DFT results

When KRbH$_{2}$ (No. 123) is calculated with B3LYP (remark: doubtful: it includes the strain energy of another functional's geometry), the energy relative to the composition-weighted average of RbH and KH in their Fm$\bar{3}$m forms is 9.472 meV per atom.